bond scission of adsorbed Al(CH$_{2}$CHCH$_{2}$)(CH$_{3}$) that gives Al(CH$_{2}$CHCH$_{2}$)* and CH$_{3}$* on the Al-terminated (10-11) surface of Ni$_{2}$Al$_{3}$ by optB88-vdW//rev-vdW-DF2 (remark: this method puts whole depositions too far uphill) -> ΔE$_{r}$ (each adsorbed species calculated separately) -0.23 eV
Zr(C$_{2}$H$_{5}$)F$_{3}$* splitting into ZrF$_{3}$* and C$_{2}$H$_{5}$* on the (110) facet of D0₂₃-ZrAl$_{3}$, Al-terminated by r2SCAN+rVV10//rev-vdW-DF2 (remark: this method puts whole depositions too far uphill) -> ΔE$_{r}$ (each adsorbed species calculated separately) 0.65 eV
loss of one H atom from adsorbed CH$_{2}$OH to the surface, forming HCHO* and H*, on Al-terminated NiAl(100) by RPBE//rev-vdW-DF2 (remark: not checked against measurements) -> ΔE$_{r}$ (each adsorbed species calculated separately) -0.82 eV
the reaction (EtCp)* → cyclo[C(CH2CH2)CHCHCHCH]* + H* on Ir(100) by optB88-vdW//rev-vdW-DF2 (remark: not checked against measurements) -> ΔE$_{r}$ (each adsorbed species calculated separately) -0.40 eV